With PBE0-D3(BJ)//ωB97X-D3(BJ), we obtain for the gas-phase dissociative ionization e⁻ + AlMeCl2 → AlCl2⁺ + CH3 + 2 e⁻ (remark: not checked against measurements) a reaction threshold energy from thermochemistry at 0 K of 11.37 eV.
With r²SCAN-D4//ωB97X-D3(BJ), we obtain for the reaction ReO$_2$(OH)(g) + e⁻ → ReO$_2$⁺(g) + OH(g) + 2e⁻ (remark: not checked against measurements; a ground state's spin is unsure) a reaction threshold energy from thermochemistry at 0 K of 14.35 eV.